{"compound": "Sn3SiS8", "space_group": "Pmmm", "method": "SevenNet-0 (machine-learned potential)", "remark": "doubtful: it relaxed to a cell whose proportions differ from the given one's by over 8%; without LO-TO splitting", "top optical phonon [cm⁻¹]": 484}
{"compound": "tetragonal AlScLa₂O₆", "space_group": "P4/mmm", "method": "PBE", "calculated band gap [eV]": 2.9}
{"compound": "cubic PbGaCr₆", "space_group": "Pm3̄", "method": "MACE-MPA-0 (machine-learned potential)", "energy of formation [eV per atom]": 0.3}
{"compound": "tetragonal InGeSbTe₄", "space_group": "I4̄m2", "method": "PBEsol", "lattice constant a [Å]": 5.986, "lattice constant c [Å]": 11.76, "density [g/cm³]": 6.459, "mean distance to the nearest neighbour [Å]": 2.953, "observed": "InGeSbTe4 (trigonal): density 6.4722 g/cm³ (X-ray density from lattice parameters)"}
{"compound": "1T-HfSe2", "space_group": "P-3m1", "system": "-0.5% uniaxial strain along [11-20]", "method": "LDA", "volume [Å³ per atom]": 23}
{"compound": "trigonal Zr₂Hf₂S₃Se₅", "space_group": "P3m1", "system": "+3% (0001) biaxial strain, out-of-plane dimension fixed", "method": "PBE+D3(BJ)", "mean electron mass [electron masses]": 0.55}
{"compound": "BaAl2TiO6", "space_group": "R32", "method": "PBE", "volume [Å³ per atom]": 11}
{"compound": "orthorhombic TaScO₄", "space_group": "Cmmm", "method": "MACE-MPA-0 (machine-learned potential)", "energy of formation [eV per atom]": -3.3}